Relaxed structures from a DFT study of Fe on Zn's site at the Se core of the 30° Shockley partial in ZnSe (F-43m)

They can include metastable forms and reference structures, such as a clean host or a free molecule. Learned potentials proposed many of the starting structures, and made any amorphous part.

The defect in the dipole's cell (FeSe288Zn287, net moment 4 μB), relaxed in r2SCAN:
576
Lattice="21.4935 -19.6491 0.9503 20.2659 19.6491 -1.1305 0 0 16.0278" pbc="T T T"
Se 11.007 9.374 -0.538
Zn 27.24 10.265 -0.521
Se 27.238 12.691 -0.484
Se 15.69 6.111 -0.379
Zn 24.956 6.979 -0.412
Se 17.988 9.385 -0.378
Se 24.939 9.416 -0.43
Zn 13.33 10.177 -0.439
Zn 20.301 10.21 -0.376
Se 13.355 12.654 -0.436
Se 20.314 12.663 -0.354
Zn 15.686 13.458 -0.364
Zn 22.631 13.501 -0.386
Zn 22.723 3.688 -0.268
Se 22.665 6.134 -0.35
Zn 18 6.926 -0.346
Se 22.665 15.948 -0.318
Zn 18.075 16.757 -0.27
Se 25.25 -0.422 -0.069
Zn 20.611 0.408 -0.085
Zn 27.492 0.467 -0.093
Zn 13.694 0.389 -0.034
Se 16.165 -3.693 0.145
Zn 18.45 -2.866 0.081
Zn 25.432 -2.88 0.121
Se 27.865 -6.951 0.248
Se 30.204 -3.631 0.231
Se 13.921 -6.968 0.33
Zn 30.186 -6.137 0.324
Zn 11.546 -2.864 0.288
Zn 9.292 -6.145 0.542
Se 9.273 -3.731 0.614
Zn 32.555 -2.919 0.573
Se 37.23 -3.724 0.66
Zn 4.725 -2.85 0.748
Se 39.686 -0.43 0.806
Se 4.804 -0.401 0.854
Se 32.767 -0.421 0.854
Zn 37.411 0.411 0.857
Zn 9.391 0.278 1.049
Zn 2.54 0.428 0.952
Se 37.579 2.859 1.06
Zn 5.123 3.674 1.192
Zn 33.081 3.794 1.203
Se 33.064 6.208 1.272
Zn 30.741 0.668 1.403
Se 9.817 2.76 1.365
Zn 7.518 6.892 1.398
Se 30.752 3.033 1.452
Se 12.165 6.043 1.534
Zn 28.411 7.035 1.459
Se 28.408 9.456 1.47
Zn 26.086 13.514 1.534
Zn 12.172 3.533 1.589
Se 26.131 6.161 1.588
Zn 14.478 6.881 1.611
Se 14.493 9.359 1.571
Se 21.466 9.396 1.626
Zn 16.812 10.18 1.622
Zn 23.773 10.232 1.581
Se 16.838 12.646 1.639
Se 23.774 12.672 1.608
Se 16.956 2.849 1.724
Se 23.899 2.858 1.744
Zn 19.25 3.669 1.745
Zn 26.159 3.727 1.662
Se 19.186 6.122 1.664
Zn 21.488 6.948 1.652
Zn 19.162 13.475 1.655
Se 19.209 15.932 1.725
Zn 21.539 16.776 1.7
Se 21.788 -0.421 1.934
Se 28.709 -0.41 1.937
Zn 17.147 0.399 1.915
Zn 24.065 0.414 1.917
Se 14.881 -0.427 1.971
Se 24.25 -16.766 2.105
Zn 19.64 -15.95 2.135
Se 19.633 -3.687 2.093
Se 26.64 -3.678 2.146
Zn 14.974 -2.87 2.137
Zn 21.93 -2.872 2.082
Se 19.7 -13.5 2.211
Se 26.659 -13.505 2.223
Zn 22.027 -12.681 2.196
Se 22.032 -10.225 2.217
Zn 24.36 -9.412 2.224
Se 17.387 -6.951 2.227
Se 24.353 -6.947 2.188
Zn 26.674 -6.155 2.235
Zn 19.691 -6.136 2.174
Zn 28.961 -2.899 2.191
Zn 15.121 -12.644 2.295
Se 29.017 -10.264 2.315
Se 15.097 -10.214 2.333
Zn 17.406 -9.393 2.255
Se 31.353 -6.958 2.347
Zn 12.751 -6.135 2.335
Se 12.705 -3.717 2.285
Zn 31.337 -9.45 2.4
Zn 10.46 -9.384 2.481
Se 10.447 -6.964 2.529
Zn 33.688 -6.187 2.513
Se 33.733 -3.703 2.579
Zn 8.134 -2.823 2.627
Se 5.828 -3.708 2.734
Zn 36.087 -2.908 2.667
Se 36.231 -0.439 2.846
Zn 40.856 0.415 2.819
Se 1.376 -0.414 2.946
Zn 6.015 0.368 2.865
Zn 33.989 0.46 2.88
Se 8.224 -0.464 2.978
Zn 36.476 3.714 3.075
Se 6.263 2.841 3.196
Se 34.149 2.886 3.185
Zn 31.91 7.027 3.293
Zn 8.664 3.501 3.382
Se 8.671 6.031 3.405
Se 29.59 6.235 3.449
Zn 29.553 3.829 3.471
Zn 10.987 6.87 3.515
Se 11.003 9.364 3.466
Zn 27.239 10.264 3.486
Se 27.238 12.689 3.523
Se 13.434 2.798 3.632
Se 15.688 6.104 3.624
Zn 24.955 6.978 3.596
Se 17.987 9.382 3.628
Se 24.938 9.415 3.578
Zn 13.326 10.172 3.565
Zn 20.301 10.209 3.631
Se 13.353 12.651 3.57
Zn 15.684 13.457 3.642
Zn 22.631 13.5 3.621
Se 27.334 2.889 3.67
Zn 15.726 3.637 3.7
Zn 22.723 3.687 3.74
Se 22.665 6.133 3.658
Zn 17.997 6.922 3.659
Se 20.314 12.662 3.653
Se 22.665 15.947 3.692
Zn 18.074 16.756 3.736
Se 20.44 2.854 3.762
Se 11.442 -0.511 3.857
Se 18.327 -0.419 3.935
Se 25.249 -0.426 3.938
Zn 20.606 0.406 3.922
Zn 27.491 0.465 3.914
Zn 13.651 0.324 3.978
Se 20.768 -16.78 4.13
Zn 23.106 -15.954 4.114
Se 16.157 -3.687 4.149
Se 23.121 -3.685 4.1
Zn 18.446 -2.867 4.087
Zn 25.428 -2.885 4.128
Se 23.172 -13.495 4.194
Zn 18.566 -12.666 4.221
Zn 25.506 -12.688 4.221
Se 25.525 -10.218 4.233
Zn 20.882 -9.404 4.222
Se 20.863 -6.95 4.181
Zn 16.214 -6.126 4.232
Zn 23.175 -6.144 4.184
Se 30.203 -3.63 4.239
Se 16.245 -13.494 4.286
Se 18.565 -10.219 4.252
Zn 13.939 -9.389 4.345
Zn 27.857 -9.428 4.3
Se 13.916 -6.961 4.333
Se 27.863 -6.945 4.253
Zn 30.186 -6.136 4.331
Zn 11.563 -2.844 4.327
Se 11.625 -10.201 4.469
Zn 9.288 -6.13 4.553
Se 9.272 -3.723 4.611
Zn 32.555 -2.919 4.58
Se 37.229 -3.725 4.666
Zn 4.725 -2.852 4.758
Se 39.686 -0.43 4.811
Se 4.804 -0.404 4.877
Se 32.767 -0.421 4.862
Zn 37.411 0.413 4.862
Zn 2.54 0.425 4.964
Se 37.581 2.861 5.067
Zn 5.112 3.678 5.184
Zn 33.081 3.796 5.21
Se 33.065 6.21 5.278
Zn 30.741 0.669 5.41
Se 9.898 2.767 5.438
Zn 7.513 6.906 5.374
Se 30.753 3.034 5.459
Se 12.184 6.087 5.54
Zn 28.411 7.033 5.466
Se 28.407 9.454 5.477
Zn 26.093 13.519 5.539
Zn 12.206 3.603 5.587
Se 26.132 6.16 5.595
Zn 14.499 6.9 5.616
Se 14.499 9.373 5.578
Se 21.468 9.397 5.633
Zn 16.818 10.187 5.628
Zn 23.775 10.235 5.588
Se 16.84 12.651 5.646
Se 23.779 12.677 5.616
Se 16.951 2.85 5.727
Zn 26.16 3.727 5.669
Se 19.185 6.123 5.671
Zn 21.487 6.948 5.659
Zn 19.163 13.476 5.661
Se 19.208 15.933 5.731
Zn 21.536 16.778 5.707
Zn 10.273 0.278 5.766
Se 23.9 2.857 5.752
Zn 19.246 3.669 5.751
Se 21.788 -0.42 5.94
Se 28.709 -0.41 5.944
Zn 17.148 0.401 5.926
Zn 24.065 0.414 5.923
Se 14.883 -0.431 5.988
Se 24.245 -16.769 6.115
Zn 19.642 -15.947 6.141
Se 19.63 -3.683 6.099
Zn 21.928 -2.872 6.089
Se 19.702 -13.496 6.217
Se 26.656 -13.501 6.225
Zn 22.028 -12.676 6.199
Se 22.043 -10.218 6.222
Zn 24.365 -9.412 6.234
Se 17.385 -6.948 6.233
Se 24.355 -6.947 6.197
Zn 26.675 -6.155 6.245
Zn 19.689 -6.132 6.181
Se 26.64 -3.678 6.154
Zn 14.983 -2.869 6.156
Zn 28.961 -2.899 6.199
Zn 15.122 -12.641 6.3
Se 29.016 -10.256 6.312
Se 15.102 -10.211 6.336
Zn 17.413 -9.389 6.259
Zn 12.754 -6.149 6.35
Se 12.717 -3.731 6.303
Zn 31.339 -9.453 6.404
Se 31.354 -6.959 6.353
Zn 10.459 -9.389 6.489
Se 10.447 -6.969 6.532
Zn 33.689 -6.188 6.519
Se 33.733 -3.704 6.585
Zn 8.165 -2.856 6.647
Se 5.843 -3.698 6.743
Zn 36.088 -2.907 6.673
Zn 40.852 0.418 6.826
Se 8.214 -0.437 6.905
Se 36.232 -0.439 6.852
Zn 5.982 0.442 6.873
Zn 33.991 0.461 6.887
Se 1.369 -0.413 6.955
Zn 36.477 3.716 7.082
Se 6.275 2.884 7.193
Se 34.15 2.887 7.191
Zn 31.91 7.028 7.3
Zn 8.673 3.62 7.369
Se 8.665 6.102 7.399
Zn 29.554 3.829 7.479
Se 29.59 6.235 7.456
Zn 11 6.882 7.53
Se 11.008 9.374 7.475
Zn 27.24 10.265 7.493
Se 27.238 12.691 7.53
Se 13.445 2.828 7.638
Se 15.69 6.111 7.634
Zn 24.956 6.979 7.602
Se 17.988 9.385 7.636
Se 24.939 9.416 7.585
Zn 13.33 10.177 7.574
Zn 20.301 10.21 7.638
Se 13.356 12.654 7.578
Zn 22.631 13.501 7.628
Se 27.335 2.89 7.678
Zn 15.746 3.648 7.714
Zn 22.723 3.688 7.746
Se 22.665 6.133 7.664
Zn 18 6.926 7.668
Se 20.314 12.663 7.66
Zn 15.686 13.458 7.65
Se 22.665 15.948 7.696
Zn 18.075 16.757 7.744
Se 20.439 2.855 7.768
Se 11.452 -0.465 7.937
Se 18.333 -0.418 7.942
Se 25.249 -0.425 7.945
Zn 20.611 0.408 7.929
Zn 27.491 0.465 7.921
Zn 13.694 0.388 7.98
Se 20.768 -16.778 8.137
Zn 23.107 -15.95 8.123
Se 23.12 -3.683 8.106
Zn 18.45 -2.865 8.095
Zn 25.427 -2.883 8.135
Se 23.175 -13.491 8.199
Zn 18.566 -12.665 8.228
Zn 25.512 -12.691 8.23
Se 25.531 -10.221 8.241
Zn 20.881 -9.399 8.22
Se 20.862 -6.946 8.189
Zn 16.216 -6.13 8.24
Zn 23.174 -6.142 8.192
Se 16.165 -3.692 8.16
Se 30.204 -3.63 8.245
Se 16.246 -13.492 8.291
Se 18.566 -10.217 8.257
Zn 27.864 -9.438 8.311
Se 13.92 -6.968 8.344
Se 27.866 -6.951 8.261
Zn 30.187 -6.136 8.337
Zn 11.546 -2.864 8.302
Zn 13.944 -9.394 8.352
Se 11.626 -10.2 8.477
Zn 9.293 -6.145 8.556
Se 9.273 -3.73 8.628
Zn 32.555 -2.919 8.587
Se 37.23 -3.724 8.674
Zn 4.725 -2.85 8.762
Se 39.686 -0.429 8.82
Se 4.804 -0.401 8.868
Se 32.767 -0.42 8.868
Zn 37.411 0.413 8.87
Zn 2.54 0.429 8.967
Zn 9.391 0.278 9.063
Se 37.58 2.862 9.073
Zn 5.123 3.674 9.207
Zn 33.082 3.796 9.216
Se 33.067 6.21 9.285
Zn 30.742 0.67 9.417
Se 9.817 2.76 9.379
Zn 7.519 6.893 9.412
Se 30.753 3.034 9.466
Se 12.165 6.043 9.548
Zn 28.412 7.035 9.473
Se 28.409 9.456 9.484
Zn 26.086 13.514 9.548
Zn 12.172 3.533 9.603
Se 26.132 6.161 9.602
Zn 14.478 6.881 9.625
Se 14.492 9.359 9.585
Se 21.466 9.396 9.64
Zn 16.812 10.18 9.636
Zn 23.773 10.232 9.595
Se 23.774 12.672 9.622
Se 16.956 2.85 9.737
Zn 26.16 3.728 9.676
Se 19.186 6.122 9.678
Zn 21.488 6.948 9.666
Se 16.838 12.646 9.653
Zn 19.162 13.474 9.668
Se 19.209 15.932 9.738
Zn 21.538 16.776 9.714
Se 23.9 2.858 9.758
Zn 19.25 3.669 9.759
Se 21.789 -0.419 9.948
Zn 17.146 0.4 9.928
Zn 24.065 0.415 9.931
Se 14.881 -0.427 9.986
Se 28.709 -0.409 9.95
Se 24.251 -16.766 10.122
Zn 19.641 -15.946 10.148
Se 19.631 -3.682 10.108
Zn 21.929 -2.871 10.097
Se 19.702 -13.494 10.224
Se 26.66 -13.505 10.238
Zn 22.027 -12.673 10.203
Se 22.045 -10.215 10.218
Zn 24.367 -9.409 10.237
Se 17.386 -6.948 10.243
Se 24.356 -6.945 10.203
Zn 26.676 -6.153 10.249
Zn 19.689 -6.13 10.189
Se 26.641 -3.677 10.159
Zn 14.974 -2.87 10.152
Zn 28.962 -2.898 10.205
Zn 15.124 -12.642 10.308
Se 29.021 -10.264 10.328
Se 15.105 -10.211 10.345
Zn 17.416 -9.389 10.267
Zn 12.751 -6.135 10.349
Se 12.705 -3.717 10.3
Zn 31.34 -9.45 10.414
Se 31.354 -6.957 10.361
Zn 10.462 -9.384 10.497
Se 10.448 -6.964 10.543
Zn 33.689 -6.186 10.526
Se 33.733 -3.703 10.592
Zn 8.134 -2.823 10.642
Se 5.828 -3.708 10.749
Zn 36.087 -2.907 10.68
Zn 40.857 0.417 10.833
Se 36.232 -0.438 10.859
Zn 6.015 0.368 10.879
Zn 33.99 0.461 10.893
Se 8.225 -0.464 10.992
Se 1.375 -0.414 10.961
Zn 36.477 3.716 11.089
Se 6.263 2.841 11.21
Se 34.15 2.887 11.198
Zn 31.911 7.028 11.307
Zn 8.664 3.501 11.396
Se 8.671 6.032 11.419
Zn 29.554 3.83 11.485
Se 29.591 6.236 11.463
Zn 10.988 6.871 11.529
Se 11.003 9.364 11.48
Zn 27.24 10.264 11.5
Se 27.238 12.69 11.537
Se 13.434 2.798 11.646
Se 15.687 6.104 11.638
Zn 24.956 6.979 11.61
Se 17.987 9.382 11.642
Se 24.939 9.416 11.592
Zn 13.326 10.172 11.579
Zn 20.3 10.209 11.645
Se 13.354 12.651 11.584
Zn 22.631 13.5 11.635
Se 27.335 2.89 11.685
Zn 15.726 3.638 11.715
Se 22.665 6.133 11.672
Zn 17.997 6.922 11.673
Se 20.314 12.662 11.667
Zn 15.684 13.457 11.656
Se 22.665 15.947 11.706
Zn 18.074 16.757 11.749
Se 20.44 2.855 11.776
Zn 22.723 3.688 11.753
Se 11.442 -0.51 11.871
Se 18.327 -0.415 11.949
Zn 20.607 0.408 11.936
Zn 27.492 0.466 11.928
Se 25.25 -0.424 11.952
Zn 13.651 0.324 11.992
Se 20.768 -16.777 12.143
Zn 23.106 -15.947 12.128
Se 23.122 -3.683 12.113
Zn 18.444 -2.862 12.1
Zn 25.429 -2.884 12.142
Se 23.171 -13.486 12.206
Zn 18.567 -12.664 12.236
Zn 25.507 -12.685 12.235
Se 25.534 -10.216 12.244
Zn 20.888 -9.4 12.22
Se 20.864 -6.946 12.194
Zn 16.214 -6.127 12.248
Zn 23.176 -6.143 12.199
Se 16.157 -3.687 12.164
Se 16.247 -13.492 12.299
Se 18.571 -10.217 12.265
Zn 27.864 -9.426 12.313
Se 13.917 -6.961 12.348
Se 27.866 -6.943 12.267
Zn 30.188 -6.134 12.345
Se 30.205 -3.628 12.252
Zn 11.563 -2.843 12.341
Zn 13.946 -9.389 12.358
Se 11.63 -10.2 12.483
Zn 9.288 -6.13 12.567
Se 9.272 -3.722 12.626
Zn 32.556 -2.918 12.594
Se 37.229 -3.725 12.68
Zn 4.724 -2.851 12.772
Se 39.686 -0.43 12.825
Se 4.803 -0.402 12.891
Se 32.768 -0.42 12.875
Zn 37.412 0.413 12.876
Zn 2.539 0.427 12.977
Se 37.581 2.862 13.08
Zn 5.112 3.679 13.198
Zn 33.082 3.796 13.223
Se 33.066 6.211 13.292
Zn 30.743 0.671 13.423
Zn 7.512 6.907 13.388
Se 9.898 2.767 13.452
Se 30.753 3.035 13.473
Zn 28.411 7.034 13.48
Se 28.408 9.455 13.491
Zn 12.205 3.604 13.601
Se 12.184 6.087 13.554
Se 26.132 6.161 13.609
Zn 14.499 6.9 13.63
Se 14.499 9.373 13.592
Se 21.468 9.398 13.646
Zn 16.818 10.187 13.642
Zn 23.774 10.235 13.602
Se 23.779 12.677 13.629
Zn 26.093 13.519 13.553
Se 16.951 2.85 13.741
Zn 26.16 3.728 13.683
Se 19.185 6.123 13.685
Zn 21.487 6.949 13.673
Se 16.84 12.651 13.66
Zn 19.163 13.476 13.675
Se 19.208 15.933 13.745
Zn 21.536 16.777 13.72
Zn 10.273 0.279 13.78
Se 23.9 2.858 13.765
Zn 19.246 3.669 13.765
Zn 17.148 0.402 13.941
Zn 24.066 0.415 13.937
Se 14.883 -0.43 14.003
Se 21.789 -0.418 13.953
Se 28.711 -0.408 13.958
Se 24.244 -16.767 14.127
Se 19.63 -3.677 14.11
Zn 21.93 -2.869 14.101
Zn 19.643 -15.945 14.155
Se 19.702 -13.493 14.233
Se 26.656 -13.5 14.239
Zn 22.027 -12.668 14.213
Se 22.048 -10.202 14.226
Zn 24.372 -9.41 14.241
Se 17.388 -6.949 14.248
Se 24.36 -6.944 14.21
Zn 19.69 -6.123 14.192
Se 26.643 -3.676 14.167
Zn 14.983 -2.869 14.17
Zn 28.963 -2.897 14.212
Zn 15.124 -12.641 14.314
Se 29.017 -10.256 14.328
Zn 17.421 -9.39 14.275
Zn 26.679 -6.153 14.259
Se 12.717 -3.731 14.317
Se 15.108 -10.211 14.351
Zn 31.34 -9.452 14.419
Se 31.354 -6.959 14.368
Zn 12.754 -6.149 14.364
Zn 10.46 -9.389 14.502
Se 10.447 -6.969 14.546
Zn 33.689 -6.187 14.533
Se 33.734 -3.703 14.599
Zn 8.165 -2.856 14.661
Zn 36.088 -2.907 14.687
Se 5.843 -3.697 14.756
Zn 40.852 0.417 14.84
Se 8.213 -0.437 14.919
Se 36.233 -0.439 14.866
Zn 5.981 0.443 14.887
Zn 33.99 0.46 14.901
Se 1.369 -0.413 14.968
Zn 36.475 3.711 15.096
Se 6.274 2.885 15.207
Se 34.148 2.885 15.205
Zn 31.91 7.028 15.314
Zn 8.673 3.62 15.383
Se 8.665 6.102 15.413
Zn 29.554 3.829 15.493
Se 29.59 6.236 15.47
Zn 11 6.882 15.544
Se 13.445 2.829 15.651
Se 27.335 2.891 15.692
Zn 15.746 3.649 15.728
Se 20.439 2.855 15.782
Se 11.452 -0.465 15.951
Se 18.333 -0.419 15.957
Zn 23.106 -15.948 16.136
Se 23.124 -3.677 16.119
Se 20.768 -16.778 16.151
Se 23.172 -13.488 16.212
Zn 18.558 -12.671 16.244
Zn 25.51 -12.689 16.244
Fe 20.881 -9.399 16.235
Se 20.868 -6.942 16.191
Zn 23.177 -6.134 16.203
Se 16.24 -13.498 16.307
Se 18.565 -10.226 16.283
Se 25.527 -10.22 16.256
Zn 27.861 -9.438 16.326
Zn 16.217 -6.131 16.254
Zn 13.944 -9.395 16.365
Se 11.627 -10.2 16.49
